Calculated properties

r²SCAN gives an N dangling-bond site backed by two Si with H added, close to the Si3N4/polar-Al0.25Ga0.75N interfaces (amorphous Si3N4 on Al0.25Ga0.75N(000-1) (N face), interface no. 2, 1.8 Å from the interface into the Si3N4) (remark: one site in one model; a lower structure may be missing; not checked against measurements) a binding energy (positive if bound) relative to interstitial H 5.7 Å into the amorphous Si3N4 (Fermi level at the VBM of Al0.25Ga0.75N) of 0.63 eV and a binding energy (positive if bound) relative to interstitial H 5.7 Å into the amorphous Si3N4 (Fermi level at mid-gap of Al0.25Ga0.75N) of 1.77 eV.